Hf-Zn-Al compound Hf2ZnAl (P4/mmm) by SOGGA => heat of formation -0.28 eV per atom